DFT-PBEsol predicts that silicon-site germanium (site 1 of 4) in Ti$_3$IrSi$_4$ (No. 6) (substitution level 1/16) has a lattice parameter a of 4.904 Å, a unit cell dimension b of 3.773 Å, a cell length c of 6.140 Å, a doped-site bond distance d$_{avg}$, averaged over the 9 nearest neighbours of 2.582 Å and a lattice volume change on a per-atom basis of 0.505 %.
DFT-r2SCAN predicts that the (100) facet of tungsten digermanide (WGe$_2$) (No. 139) (film thickness 5.0 Å) has a specific surface energy of 1.79 J/m2.
DFT-PBE gives tellurium-site chlorine in cubic cadmium telluride (substitution level 1/16) a ΔE$_{sub}$ of 0.24 eV.
DFT-PBE predicts that Ni$_2$GaSb (No. 31) has a DOS near E$_F$ (about ±0.2 eV) of 0.319 states/eV per atom.